First-principles data

Crystal & Case & Method & Remark & Segregation energy relative to the most stable bulk Ru site (negative = bound) [eV] \\
\hline
C on an interstitial site of the asymmetric 53° grain boundary (12,-10,-2,3)/(-4,-6,10,13) of hcp Ru & ML-potential energy ranking 3 of 123 (1 = lowest energy), solute loading 0.77 atoms per nm² & GGA-PBEsol & not checked against measurements & -1.47 \\